DFT results

r2SCAN gives ZnO (space group P6_3mc) doped with 8.8×10²⁰ cm⁻³ of Ti replacing 2.08% of the Zn atoms (neutral dopants in a periodic supercell, undoped r2SCAN lattice parameters, without SOC) (remark: not checked against measurements) a mean energy of the third-lowest Ti d level in the conduction band (above the valence band edge) of 3.96 eV, a bottom of the third-lowest Ti d level in the conduction band (above the valence band edge) of 3.61 eV, a top of the third-lowest Ti d level in the conduction band (above the valence band edge) of 4.46 eV, a filling of the third-lowest Ti d level in the conduction band of 0.0 % and a share on Ti of the third-lowest Ti d level in the conduction band of 52 %.
TASK on r2SCAN geometries predicts that SnO2 (P42/mnm) with Ti on 4.17% of the Sn sites (1.1×10²¹ cm⁻³) (periodic array of neutral dopants, at the undoped r2SCAN lattice, no spin-orbit coupling) (remark: not checked against measurements) has a mean energy of the third-lowest Ti d level in the conduction band (above the valence band edge) of 5.61 eV, a bottom of the third-lowest Ti d level in the conduction band (above the valence band edge) of 5.13 eV, a top of the third-lowest Ti d level in the conduction band (above the valence band edge) of 6.12 eV, a filling of the third-lowest Ti d level in the conduction band of 0.0 % and a share on Ti of the third-lowest Ti d level in the conduction band of 44 %.
LAK on r2SCAN geometries predicts that R3m-structured InGaZnO4 with 7.7×10²⁰ Ti atoms per cubic centimeter in place of 6.25% of its Zn atoms (Ga/Zn layer-ordered crystal, periodic neutral dopants, pristine r2SCAN cell, no SOC) (remark: not checked against measurements) has a mean energy of the third-lowest Ti d level in the conduction band (above the valence band edge) of 4.75 eV, a bottom of the third-lowest Ti d level in the conduction band (above the valence band edge) of 4.66 eV, a top of the third-lowest Ti d level in the conduction band (above the valence band edge) of 4.91 eV, a filling of the third-lowest Ti d level in the conduction band of 0.0 % and a share on Ti of the third-lowest Ti d level in the conduction band of 54 %.